Computed values

Within transition-state theory on r²SCAN+rVV10, the reaction RuO4 → RuO3* + O* at a full inhibitor layer of benzotriazole (bound by benzotriazole → C6H4N3* + ½ H2; 4.7 per nm²), less one molecule per cell, on clean (111) surface of copper (10 Pa gas pressure, 1.48 nm² cell) (remark: not checked against measurements; from a constrained structure, not a true saddle; its electronic state is in doubt; the adsorbed precursor is ionized, so this holds only at about one per cell; the inhibitors move aside, over an unknown barrier; the rate leaves out the wait in a deeper state, so may be far too fast; the top may be a constrained point on the way into the layer; with estimated vibrations) is found to have a log10(net TOF / s⁻¹) at 150 °C, without competing reactions of 4.3, a log10(net TOF / s⁻¹) at 250 °C, without competing reactions of 4.1 and a log10(net TOF / s⁻¹) at 350 °C, without competing reactions of 3.8.
The reaction C5H7O2* + H2 → Hacac + H* at a full inhibitor layer of acetylacetone (enol) (bound by Hacac + OH* → C5H7O2* + H2O; 3.3 per nm²) on amorphous HfO2 film surface with an areal OH density of 6.7/nm² (10 Pa gas pressure, 1.19 nm² cell) was studied in transition-state theory on r²SCAN+rVV10 (remark: this method missed its lab check on layers' densities and losses; a lower path may exist; no saddle was found; one patch of a glass that a learned potential made; the loss may only thin the layer), where its log10(net TOF / s⁻¹) at 150 °C, without competing reactions equals -21.6, its log10(net TOF / s⁻¹) at 250 °C, without competing reactions equals -15.7, its log10(net TOF / s⁻¹) at 350 °C, without competing reactions equals -11.8 and its log10(net TOF / s⁻¹) at 450 °C, without competing reactions equals -9.0.
The reaction [C5H8N2]H* + RuO4 → [C5H8N2]ORuO2(OH)* at a full inhibitor layer of 1,3-dimethylimidazol-2-ylidene (bound by IMe + H* → C5H9N2*; 0.7 per nm²) on amorphous SiO2 with 4.1 OH per nm² (1.45 nm² cell, gas at 10 Pa) was studied in transition-state theory on r²SCAN+rVV10 (remark: not checked against measurements; one patch of a glass that a learned potential made; the slab has a lower form; with estimated vibrations), where its log10(net TOF / s⁻¹) at 150 °C, without competing reactions equals -5.1, its log10(net TOF / s⁻¹) at 250 °C, without competing reactions equals -4.1 and its log10(net TOF / s⁻¹) at 350 °C, without competing reactions equals -3.4.
Within transition-state theory on r²SCAN+rVV10, the reaction Ru(tmm)(CO)3 → Ru(tmm)(CO)2* + CO* (Ru(tmm)(CO)3 = tricarbonyl(trimethylenemethane)ruthenium) at a full inhibitor layer of bis(dimethylamino)dimethylsilane (bound by SiMe2(NMe2)2 → SiC6H17N2* + ½ H2; 2.0 per nm²), less one molecule per cell, on clean (110) surface of molybdenum (10 Pa gas pressure, 1.54 nm² cell) (remark: not checked against measurements; an unconfirmed saddle; the inhibitors move aside, over an unknown barrier; the product can fall back, so it assumes a further step that takes 1 s; with estimated vibrations) is found to have a log10(net TOF / s⁻¹) at 150 °C, without competing reactions of -4.4, a log10(net TOF / s⁻¹) at 250 °C, without competing reactions of -3.5 and a log10(net TOF / s⁻¹) at 350 °C, without competing reactions of -2.9.
The reaction O-H* + Si(nPr)(OMe)3 → O-Si(nPr)(OMe)2* + MeOH (Si(nPr)(OMe)3 = trimethoxy(propyl)silane) on hydroxylated monoclinic ZrO2 (-111) surface with a bridging OH density of 4.5 nm⁻² (10 Pa gas pressure, 1.33 nm² cell) was studied in transition-state theory on optB88-vdW//r²SCAN+rVV10 (remark: r2SCAN+rVV10 missed its lab check on sticking probabilities; includes a rearrangement of the surface), where its log10(net TOF / s⁻¹) at 150 °C, without competing reactions equals 4.3, its log10(net TOF / s⁻¹) at 250 °C, without competing reactions equals 4.3, its log10(net TOF / s⁻¹) at 350 °C, without competing reactions equals 4.2 and its log10(net TOF / s⁻¹) at 450 °C, without competing reactions equals 4.0.
Within transition-state theory on rev-vdW-DF2//r²SCAN+rVV10, the reaction Mo(PhEt)2 → C16H19Mo* + H* (by C-H scission; Mo(PhEt)2 = bis(ethylbenzene)molybdenum) at a full inhibitor layer of trimethoxy(propyl)silane (bound by Si(nPr)(OMe)3 → SiC5H13O2* + CH2O* + ½ H2; 2.0 per nm²), less one molecule per cell, on clean (110) surface of tungsten (10 Pa gas pressure, 1.48 nm² cell) (remark: not checked against measurements; from a constrained structure, not a true saddle; the reference layer relaxed to a lower form; with estimated vibrations) is found to have a log10(net TOF / s⁻¹) at 150 °C, without competing reactions of 4.2, a log10(net TOF / s⁻¹) at 250 °C, without competing reactions of 4.1 and a log10(net TOF / s⁻¹) at 350 °C, without competing reactions of 4.1.
The reaction Si-H* + SiCl4 → Si-Cl* + SiHCl3 on Si(100)-(2×1) with two H per dimer, one on each dimer atom (10 Pa gas pressure, 1.18 nm² cell) was studied in transition-state theory on rev-vdW-DF2//r²SCAN+rVV10 (remark: this method missed its lab check on sticking probabilities), where its log10(net TOF / s⁻¹) at 150 °C, without competing reactions equals -15.0, its log10(net TOF / s⁻¹) at 250 °C, without competing reactions equals -12.1, its log10(net TOF / s⁻¹) at 350 °C, without competing reactions equals -10.1 and its log10(net TOF / s⁻¹) at 450 °C, without competing reactions equals -8.6.
The reaction O-H* + Hf(NO3)4 → O-Hf(NO3)3* + HNO3 on Mo native oxide, modeled as a-MoO3 with 4.1 OH/nm² (10 Pa gas pressure, 1.46 nm² cell) was studied in transition-state theory on HSE06-D3(BJ)//r²SCAN+rVV10 (remark: r2SCAN+rVV10 missed its lab check on sticking probabilities; a structure isn't fully relaxed; one patch of a glass that a learned potential made), where its log10(net TOF / s⁻¹) at 150 °C, without competing reactions equals 1.9, its log10(net TOF / s⁻¹) at 250 °C, without competing reactions equals 1.4, its log10(net TOF / s⁻¹) at 350 °C, without competing reactions equals 1.0 and its log10(net TOF / s⁻¹) at 450 °C, without competing reactions equals 0.8.
The reaction [C6H5N]H* + Hf(NMe2)4 → [C6H5N]Hf(NMe2)3* + HNMe2 (Hf(NMe2)4 = tetrakis(dimethylamido)hafnium) at a full inhibitor layer of aniline (bound by aniline → C6H6N* + ½ H2; 2.0 per nm²) on clean (0001) surface of cobalt (10 Pa gas pressure, 1.47 nm² cell) was studied in transition-state theory on optB88-vdW//r²SCAN+rVV10 (remark: not checked against measurements; an unconfirmed saddle; the separated products may be too high; with estimated vibrations), where its log10(net TOF / s⁻¹) at 150 °C, without competing reactions equals -1.2, its log10(net TOF / s⁻¹) at 250 °C, without competing reactions equals -2.0 and its log10(net TOF / s⁻¹) at 350 °C, without competing reactions equals -2.5.
The reaction Ru(tmm)(CO)3 → Ru(tmm)(CO)2* + CO (Ru(tmm)(CO)3 = tricarbonyl(trimethylenemethane)ruthenium) at a full inhibitor layer of methanesulfonic acid (bound by MeSO3H + NH2* → CH3SO3* + NH3; 3.4 per nm²), less one molecule per cell, on amorphous Si3N4 with 4.3 NH2 and 4.3 NH per nm² (1.16 nm² cell, gas at 10 Pa) was studied in transition-state theory on r²SCAN+rVV10 (remark: not checked against measurements; an unconfirmed saddle; its edge-sharing tetrahedra may be unusually reactive; one patch of a glass that a learned potential made; the slab has a lower form; with estimated vibrations), where its log10(net TOF / s⁻¹) at 150 °C, without competing reactions equals -16.4, its log10(net TOF / s⁻¹) at 250 °C, without competing reactions equals -13.3 and its log10(net TOF / s⁻¹) at 350 °C, without competing reactions equals -11.2.
The reaction O-H* + TiCl4 → O-TiCl3* + HCl at a full inhibitor layer of acetic acid (bound by AcOH + OH* → C2H3O2* + H2O; 4.1 per nm²), less one molecule per cell, on amorphous TiO2 film surface with an areal OH density of 4.1/nm² (10 Pa gas pressure, 1.46 nm² cell) was studied in transition-state theory on HSE06-D3(BJ)//r²SCAN+rVV10 (remark: not checked against measurements; one patch of a glass that a learned potential made; with estimated vibrations), where its log10(net TOF / s⁻¹) at 150 °C, without competing reactions equals 4.3, its log10(net TOF / s⁻¹) at 250 °C, without competing reactions equals 4.2 and its log10(net TOF / s⁻¹) at 350 °C, without competing reactions equals 4.1.
Within transition-state theory on optB88-vdW//r²SCAN+rVV10, the reaction RuCp2 → C10H9Ru* + H* (by C-H scission, with the H going to the surface's N; RuCp2 = bis(cyclopentadienyl)ruthenium) at a full inhibitor layer of bis(dimethylamino)dimethylsilane (bound by SiMe2(NMe2)2 → SiC4H12N* + C2H6N*; 1.1 per nm²), less one molecule per cell, on bare (100) face of TiN (10 Pa gas pressure, 1.78 nm² cell) (remark: not checked against measurements; the product can fall back, so it assumes a further step that takes 1 s; with estimated vibrations) is found to have a log10(net TOF / s⁻¹) at 150 °C, without competing reactions of -9.5, a log10(net TOF / s⁻¹) at 250 °C, without competing reactions of -10.1 and a log10(net TOF / s⁻¹) at 350 °C, without competing reactions of -10.4.
The reaction [C4H9S]* + RuCp2 → C5H5* + [C4H9S]Ru(C5H5) (RuCp2 = bis(cyclopentadienyl)ruthenium) at a full inhibitor layer of butanethiol (bound by BuSH → C4H9S* + ½ H2; 5.7 per nm²), less one molecule per cell, on bare Ru(0001) (1.57 nm² cell, gas at 10 Pa) was studied in transition-state theory on rev-vdW-DF2//r²SCAN+rVV10 (remark: not checked against measurements; from a constrained structure, not a true saddle; includes a rearrangement of the surface; the final products' energy is unknown; the top may be a constrained point on the way into the layer; with estimated vibrations), where its log10(net TOF / s⁻¹) at 150 °C, without competing reactions equals -27.6, its log10(net TOF / s⁻¹) at 250 °C, without competing reactions equals -22.4 and its log10(net TOF / s⁻¹) at 350 °C, without competing reactions equals -18.8.
The reaction PH2(tBu) → PH(tBu)* + H* (PH2(tBu) = (tert-butyl)phosphine) on amorphous Al2O3 film surface with an areal OH density of 7.2/nm² (10 Pa gas pressure, 1.11 nm² cell) was studied in transition-state theory on optB88-vdW//r²SCAN+rVV10 (remark: r2SCAN+rVV10 missed its lab check on sticking probabilities; one patch of a glass that a learned potential made; the product can fall back, so it assumes a further step that takes 1 s; the slab has a lower form; with estimated vibrations), where its log10(net TOF / s⁻¹) at 150 °C, without competing reactions equals -27.0, its log10(net TOF / s⁻¹) at 250 °C, without competing reactions equals -24.4, its log10(net TOF / s⁻¹) at 350 °C, without competing reactions equals -22.6 and its log10(net TOF / s⁻¹) at 450 °C, without competing reactions equals -21.2.
The reaction O-H* + MoOCl4 → O-MoCl4(OH)* on amorphous Ta2O5 with 4.7 OH per nm² (1.27 nm² cell, gas at 10 Pa) was studied in transition-state theory on HSE06-D3(BJ)//r²SCAN+rVV10 (remark: r2SCAN+rVV10 missed its lab check on sticking probabilities; includes a surface proton's move; one patch of a glass that a learned potential made; the product can fall back, so it assumes a further step that takes 1 s; the slab has a lower form; with estimated vibrations), where its log10(net TOF / s⁻¹) at 150 °C, without competing reactions equals -8.4, its log10(net TOF / s⁻¹) at 250 °C, without competing reactions equals -6.9, its log10(net TOF / s⁻¹) at 350 °C, without competing reactions equals -6.0 and its log10(net TOF / s⁻¹) at 450 °C, without competing reactions equals -6.4.